Simulation summary

Within PBE, vanadium hydride (V2H) (#141) is found to have a density of states within about 0.4 eV of the Fermi energy of 0.694 states/eV per atom.
Bismuth replacing silicon in molybdenum silicide (MoSi) (#198) (12.5% Bi) was studied in PBEsol, where its density of states within about 0.4 eV of the Fermi energy equals 0.618 states/eV per atom.
Within PBEsol, AlNi12GeSi2 (#139) (remark: doubtful) is found to have a density of states within about 0.4 eV of the Fermi energy of 0.644 states/eV per atom.
P substituting for C (site 6 of 6) in MoSi5C6 (Cm) (1 in 18) was studied in r2SCAN, where its density of states within about 0.4 eV of the Fermi energy equals 0.133 states/eV per atom.